{"compound": "B2 RuSi", "system": "calcium incorporated on the ruthenium sublattice (Ca_Ru), 1 of 16 replaced", "method": "HSE06", "mean density of states in a window of roughly ±0.4 eV centred on E_F [states/eV per atom]": 0.156}
{"compound": "Ta3B4", "space_group": "Immm", "system": "Cu substituting for Ta (7-fold site), 1 in 15", "method": "PBEsol", "mean density of states in a window of roughly ±0.4 eV centred on E_F [states/eV per atom]": 0.221}
{"compound": "Y2HfPt3Si4", "space_group": "P-4m2", "system": "neutral Hf interstitial, 30-atom cell", "method": "r2SCAN", "mean density of states in a window of roughly ±0.4 eV centred on E_F [states/eV per atom]": 0.403}
{"compound": "Sc2VNi9", "space_group": "P4/mmm", "method": "GAM", "mean density of states in a window of roughly ±0.4 eV centred on E_F [states/eV per atom]": 0.724}
{"compound": "SrPd₃Au₂", "space_group": "P6/mmm, no. 191", "system": "neutral palladium self-interstitial (Pdᵢ), 36-atom host supercell", "method": "mBEEF", "mean density of states in a window of roughly ±0.4 eV centred on E_F [states/eV per atom]": 0.591}
{"compound": "Y₂MnGa₈", "space_group": "Cmmm, no. 65", "system": "strontium incorporated on the yttrium sublattice (Sr_Y), 1 of 6 replaced", "method": "PBEsol", "mean density of states in a window of roughly ±0.4 eV centred on E_F [states/eV per atom]": 0.483, "DOS spin polarization near E_F [%]": -31.01, "net spin magnetization integrated over the cell [μ_B]": 5.374, "largest local magnetic moment (spin contribution) [μ_B]": 1.952}
{"compound": "NbWC2", "space_group": "Imm2", "method": "HSE12", "mean density of states in a window of roughly ±0.4 eV centred on E_F [states/eV per atom]": 0.402}
{"compound": "Sc₇Te", "space_group": "Cmcm, no. 63", "system": "iodine incorporated on the tellurium sublattice (I_Te), 1 of 4 replaced", "method": "r2SCAN", "mean density of states in a window of roughly ±0.4 eV centred on E_F [states/eV per atom]": 1.181}